First-principles data

| compound | space group | case | method | remark | result |
|---|---|---|---|---|---|
| Ga2O3 in the amorphous state | - | O atom (bonded to 3 Ga at 1.83 to 1.90 Å) (the higher in coupling of 2 such), defect-free, quenched sample 4 | LAK on r2SCAN geometries | such values missed their lab check; a learned potential made the glass | quadrupole coupling C_Q of ¹⁷O 4.94 MHz |
| beta-Si3N4 | - | Ir interstitial defect, net spin 1 μB at charge -2 and 0 μB at charge -3, in a metastable form at charge -3 | DD-r2SCAN | one charge is never the lowest (negative U); such values missed their lab check | emission width at 0 K (electron capture at charge -2) 0.61 eV; emission width at 0 K (hole capture at charge -3) 0.56 eV |
| polar Pca2₁ phase of ZrO2 with 6.25 cat.% Ge | - | (001) film at +2% biaxial strain, one quasi-random Zr30Ge2O64 cell, uniform polarization reversal with oxygen crossing the cation planes, through Pbcm | LDA | the same calculation in r2SCAN+rVV10 missed its lab check; real films switch at far lower fields | intrinsic coercive field from the path's steepest slope (forward) 17.5 MV/cm; intrinsic coercive field from the path's steepest slope (backward) 17.8 MV/cm |
| gas-phase reaction Sn(dmap)2 + H2O → Sn(OH)(dmap) + Hdmap | - | dmap: 1-dimethylamino-2-propoxo | PBE0-D3(BJ) | not checked against measurements; the saddle lies below the separated products; the barrier from the reactants' complex may be much higher | activation enthalpy at 298 K (one step, from separated reactants) 29.4 kJ/mol; activation entropy at 298 K and 1 bar (one step, from separated reactants) -156 J/(mol K) |
| orthorhombic IrSi | Pnma, orthorhombic | suspended 0.95 nm diameter [100]-oriented nanowire, 28 atoms per repeat, as Ir14Si14, 300 K, current along the wire, by projection on atomic spheres | r2SCAN | - | share of the ballistic conductance (on the undercoordinated atoms) 89.0 % |
| amorphous In-Ga-Zn oxide (In:Ga:Zn = 2:1:2) | - | O atom (bonded to 1 In and 3 Zn; 3.65 Å from the defect) at an O vacancy (charge +2; the missing O was bonded to 2 In and 2 Zn; nearest metals In at 2.4 Å, Zn at 2.7 Å, In at 2.8 Å, Zn at 3.2 Å and In at 3.6 Å) | r2SCAN | not checked against measurements; a learned potential made the glass; includes a lasting rearrangement of the glass; without the cell's charged background, about 0.2 eV higher per unit of positive charge; with the core hole its sign may differ | initial-state O 1s binding-energy shift (relative to its element's mean in the defect-free film) 0.11 eV; initial-state O 1s binding-energy shift (relative to the same atom without the defect) 0.29 eV |
| isolated Rh adatom on two pseudomorphic Ru layers grown on Rh(111) | - | - | PBEsol | the added element's arrangement is assumed | distance to the nearest Ru atom (at the easiest hop's saddle) 2.40 Å; height above the clean surface's outermost atom (at the easiest hop's saddle) 1.94 Å; Bader charge (at the easiest hop's saddle) -0.15 e; magnitude of its Hirshfeld spin moment (at the easiest hop's saddle) 0.00 μB |
| gaseous CoCl2(NH2) | - | name: amidodichlorocobalt | ωB97M-V//ωB97X-D3(BJ) | - | Co 3d share of the extra electron's orbital in the relaxed anion 87 %; Cl 3p share of the extra electron's orbital in the relaxed anion 9 %; root-mean-square radius of the extra electron's orbital in the relaxed anion 1.1 Å |
| gaseous Si(OMe)(OEt) | - | name: ethoxo(methoxo)silicon | ωB97X-D3(BJ) | - | shortest Si-O distance (center to ligand) 1.636 Å; longest Si-O distance (center to ligand) 1.660 Å; O-Si-O angle 101 degrees |
| the gas-phase reaction Ge(NMe2)4 + H2O → Ge(NMe2)3(OH) + HNMe2 | - | - | PBE0-D3(BJ) | not checked against measurements; the barrier from the reactants' complex may be much higher | activation enthalpy at 298 K (one step, from separated reactants) 63.4 kJ/mol; activation entropy at 298 K and 1 bar (one step, from separated reactants) -152 J/(mol K) |
| a-GaZnO (Ga:Zn = 2:1) | - | Ga atom (neighbours O at 1.85, 1.86 and 1.92 Å; nearest metal Ga at 3.02 Å; 1.77 Å from the defect) with the most spin in its sphere at an O vacancy (charge +1; the missing O was bonded to 2 Ga and 2 Zn; nearest metals Ga at 1.8 Å, Zn at 2.1 Å, Ga at 2.4 Å, Zn at 2.5 Å and Ga at 3.4 Å) | HSE06 on r2SCAN geometries | a learned potential made the glass; this form is never the stable one in HSE06 | net s spin on the atom (in its PAW sphere) 0.161 electrons; net p spin on the atom (in its PAW sphere) 0.130 electrons; net d spin on the atom (in its PAW sphere) 0.003 electrons |
| gaseous Ru(CO)3(tBu-dad) | - | name: tricarbonyl(1,4-di-tert-butyl-1,4-diazabutadiene)ruthenium | ωB97M-V//ωB97X-D3(BJ) | - | Ru 4d share of the orbital emptied by vertical ionization 37 %; C 2p share of the orbital emptied by vertical ionization 28 %; C 2s share of the orbital emptied by vertical ionization 10 %; N 2p share of the orbital emptied by vertical ionization 9 %; O 2p share of the orbital emptied by vertical ionization 7 %; share of the orbital emptied by vertical ionization that lies outside the free atoms' occupied shells 7 % |
| dissociation step CH3C(CH2)CH2(ad) → C(CH2)3(ad) + H(ad) on the Mo(111) facet | - | tmm: trimethylenemethane | RPBE//rev-vdW-DF2 | - | activation barrier from the adsorbed reactant 0.46 eV |
| a-GaZnO (Ga:Zn = 1:1) | - | Ga atom (bonded to 4 O; 3.54 Å from the defect) at interstitial H (charge +1; as a hydroxyl; nearest metals Ga at 2.4 Å, Ga at 2.5 Å, Ga at 2.5 Å, Zn at 2.6 Å and Zn at 2.7 Å) | LAK on r2SCAN geometries | such values missed their lab check; a learned potential made the glass | quadrupole coupling C_Q of ⁷¹Ga -11.2 MHz |
| cubic Fe | Im-3m, cubic | in shear on (110) along [1-10], other stresses relaxed | r2SCAN | not checked against measurements; functionals differ widely for this metal | engineering shear strain at the peak stress 24.5 % |
| unsupported (101) thin film of I41/amd anatase TiO2 with a thickness of 4 metal-atom layers | - | 2×1 cell, with 2 HF taken up on each face per 39 Å² cell | one-shot HSE06 on r2SCAN+rVV10 orbitals and geometries | not checked against measurements; sensitive to the arrangement of H | change in ionisation energy from the bare film (from the bulk band edge, mean of both faces) 0.11 eV |
| Ni_Sc in Al3Sc(111) (Al/Sc-terminated, site depth 4.9 Å) | - | - | r2SCAN+rVV10 on rescaled rev-vdW-DF2 geometries | the same calculation in rev-vdW-DF2 missed its lab check on pure metals | substitution energy (Ni taken from ferromagnetic solid Ni, Sc returned to solid Sc) 2.20 eV |
| gaseous TiF4(PMe3)⁻ | - | doublet, anion of: tetrafluoro(trimethylphosphine)titanium | ωB97X-D3(BJ) | - | Hirshfeld charge on the Ti atom 0.35 e; least positive Hirshfeld charge on one F atom -0.39 e; most positive Hirshfeld charge on one F atom -0.35 e; Hirshfeld charge on the trimethylphosphine ligand 0.10 e; Hirshfeld spin population on the Ti atom 0.89; lowest Hirshfeld spin population on one F atom 0.01 |
| a-SiCN:H with 39 at.% H (modeled as Si36N22C28H54) | - | reaction Si-H + H2S → Si-SH + H2 of one molecule with one Si-H bond, at one 1.49 Å bond picked as typical, with the attacked Si bonded to H at 1.49, N at 1.74, N at 1.75 and C at 1.88 Å, and the leaving H to 1 Si | r2SCAN+rVV10 | the glass is a bond-switching model | zero-point correction to the energy of the molecule beside the bond before it reacts (relative to the free gas and the empty glass) 0.08 eV; zero-point correction to the transition-state energy (relative to the free gas and the empty glass) -0.03 eV; zero-point correction to the reaction energy (from the free gas and the empty glass, with the by-product removed to the gas) -0.11 eV |
| AlN(10-10) surface with each top-layer Al capped by one NH2 and each top-layer N by one H | - | band of the bend of NH bonded to Al and Hf (mixed with the symmetric N-C stretch of CH3 bonded to N; the higher in wavenumber of 2 such; one mode per cell) at the reacting site after the step N-H* + Hf(NMe2)4 → N-Hf(NMe2)3* + HNMe2, 0.9 nm² cell | PBEsol | the product may have lower forms | harmonic wavenumber 917 cm-1 |
| Cu | Fm-3m | In on Cu's site | PBEsol | this method missed its lab check | relaxation volume 9.4 Å³; slope of the formation energy with tensile biaxial strain in the (111) plane -127 meV/%; slope of the formation energy with tensile strain under uniaxial stress along [100] -17 meV/% |
| an SnS-type monolayer of GeSe | - | in a form with the cell's two metals shifted opposite ways, on the polar form's lattice | r2SCAN | not checked against measurements; the gap closes away from the polar form, so it's sensitive to the k-mesh | energy relative to the polar form 230.99 meV per 4-atom cell |
| free pair of neutral chlorine and molybdenum atoms | - | lowest electronic state found, spin-unrestricted | scalar-relativistic r2SCAN | - | net number of unpaired spins (0.25 Å apart) 3; net number of unpaired spins (0.3 Å apart) 3; net number of unpaired spins (0.35 Å apart) 3; net number of unpaired spins (0.4 Å apart) 3; net number of unpaired spins (0.45 Å apart) 3; net number of unpaired spins (0.5 Å apart) 3 |
| InGaZnO4 in the amorphous state | - | O atom (bonded to 2 Ga and 1 Zn; 3.86 Å from the defect) at an O vacancy (charge +2; the missing O was bonded to 2 In and 1 Zn; nearest metals In at 2.2 Å, Ga at 2.4 Å, Zn at 2.7 Å, Ga at 3.0 Å and In at 3.0 Å) | HSE06 on r2SCAN geometries | such values missed their lab check; a learned potential made the glass | quadrupole coupling C_Q of ¹⁷O -4.09 MHz |